DFT results

With transition-state theory on optB88-vdW//r²SCAN+rVV10 (no better than guessing on published processes), we obtain for the initial uptake of tetrakis(dimethylamido)hafnium after the inhibitor (diethylamino)trimethylsilane (100 Pa; a full layer wherever it stays) on bare W(110) versus amorphous Si3N4 with 4.3 NH2 and 4.3 NH per nm² (precursor at 10 Pa) (remark: r2SCAN+rVV10 missed its lab check on sticking probabilities; first steps on ideal surfaces, not a film's selectivity; one patch of a glass that a learned potential made; the slab has a lower form; this approach missed its lab check on selectivity; uptake on W(110) may be too high) a log10 of the uptake rate ratio of W(110) to Si3N4 at 150 °C of -14.4, a log10 of the uptake rate ratio of W(110) to Si3N4 at 250 °C of -12.0 and a log10 of the uptake rate ratio of W(110) to Si3N4 at 350 °C of -10.1.